Q: What does MACE-MPA-0 (machine-learned potential) give for Cr2WV2 (space group R-3m)?
A: The ΔEf is 0.0 eV/atom.

Task: estimate the GGA-PBEsol result for Zr3P (space group I-4).
Answer: ΔEf -0.9 eV/atom

Task: estimate the HSE result for Al5CoNi4 (space group P4/mmm).
Answer: ΔEf -0.7 eV/atom

Task: estimate the HSE result for NbGeW2Si2 (space group Amm2).
Answer: ΔEf 0.1 eV/atom

Task: estimate the LAK result for AuPb2O2I (space group R-3m) (remark: doubtful: it includes the strain energy of another functional's geometry).
Answer: ΔEf -1.0 eV/atom

Q: What does PET-MAD-S 1.6 (machine-learned potential) give for Zn2Rh4TiGe (space group P4/mmm)?
A: The ΔEf is -0.7 eV/atom.

Q: What does rVV10 give for C4H3P3 (space group Pc)?
A: The ΔEf is 0.3 eV/atom.

Q: What does HSE give for Ni4FeCo3 (space group Cm) (remark: doubtful: it includes the strain energy of another functional's geometry)?
A: The ΔEf is -0.1 eV/atom.

Task: estimate the r²SCAN result for FeMnNbHf (space group F-43m).
Answer: ΔEf 0.0 eV/atom

Q: What does SevenNet-0 (machine-learned potential) give for stannite SnCu2BeS4?
A: The ΔEf is -0.5 eV/atom.

Q: What does r²SCAN give for InGa2BSb4 (space group P-4m2)?
A: The ΔEf is 0.1 eV/atom.

Q: What does GGA-PBEsol give for InBi2Se4 (space group Pbam)?
A: The ΔEf is -0.3 eV/atom.

In experiments on YAlO3 (perovskite, Pnma), the formation enthalpy is -1813.4 kJ/mol, or -3.7589 eV/atom (298 K).
Q: What does HSE give for yttrium orthoaluminate (space group R-3c)?
A: The ΔEf is -3.5 eV/atom.

Q: What does r²SCAN+rVV10 give for MoW2NbSe8 (space group P3m1)?
A: The ΔEf is -0.7 eV/atom.

Task: estimate the GGA-PBEsol result for AuK2Cs3P2 (space group R-3m).
Answer: ΔEf -0.3 eV/atom

Task: estimate the HSE result for TlCs2PO4 (space group Imm2).
Answer: ΔEf -2.0 eV/atom

Task: estimate the HSE result for CoNbHfSi2 (space group I-4m2) (remark: doubtful: it includes the strain energy of another functional's geometry).
Answer: ΔEf 0.0 eV/atom

Task: estimate the TM result for Mo4Ru5Al (space group P4/mmm) (remark: doubtful: it includes the strain energy of another functional's geometry).
Answer: ΔEf -0.1 eV/atom

Task: estimate the GGA-PBEsol result for ordered RbKMgSn0.5Si0.5 (space group Amm2).
Answer: ΔEf -0.1 eV/atom

Task: estimate the GGA-PBEsol result for AlCsSe2 (space group C2/c).
Answer: ΔEf -1.2 eV/atom

Q: What does OFR2 give for RuCr2 (space group Fd-3m)?
A: The ΔEf is 0.1 eV/atom.

Task: estimate the r²SCAN result for Sc2KRbSb2O (space group I4mm).
Answer: ΔEf -1.6 eV/atom

When PBr5 (Pbcm) is measured, the formation enthalpy is -269.9 kJ/mol, or -0.4662 eV/atom (298.15 K).
Q: What does rev-vdW-DF2 give for phosphorus pentabromide (space group P4/nmm)?
A: The ΔEf is -0.4 eV/atom.

Q: What does rVV10 give for Pt5Co4 (space group I4/mmm) (remark: doubtful: it includes the strain energy of another functional's geometry)?
A: The ΔEf is 0.0 eV/atom.

Task: estimate the GGA-PBEsol result for Pt9Ti2Mg (space group P4/mmm).
Answer: ΔEf -0.8 eV/atom

Q: What does WC give for Pt5Fe (space group P4/mmm) (remark: doubtful: it includes the strain energy of another functional's geometry)?
A: The ΔEf is -0.1 eV/atom.

Task: estimate the GGA-PBEsol result for Y2AuCu (space group Pmc21).
Answer: ΔEf -0.6 eV/atom

Task: estimate the MACE-MPA-0 (machine-learned potential) result for ordered Si2.5Ge1.5C (space group R3m).
Answer: ΔEf 0.3 eV/atom

Q: What does HSE give for copper cadmium germanium sulfide (space group P1)?
A: The ΔEf is -0.5 eV/atom.

Task: estimate the RPA@r²SCAN result for SnGeIn2O5 (space group P3m1).
Answer: ΔEf -1.2 eV/atom

Q: What does revTPSS give for Pb2Hg2SeTe3 (space group Pmm2) (remark: doubtful: it includes the strain energy of another functional's geometry)?
A: The ΔEf is -0.2 eV/atom.

Q: What does PET-OMat-S (machine-learned potential) give for MoCrPAs3 (space group Cm)?
A: The ΔEf is -0.3 eV/atom.